Simulation summary

Calculations on PSSe3Y in P-1 with r²SCAN+rVV10 yield a computed least direct gap of 1.87 eV.